Simulation summary

According to vdW-DF-C09, CdGeI4 (space group Pm) (under uniaxial strain of -2.25% in the [010] direction) has a computed band gap Eg of 1.67 eV.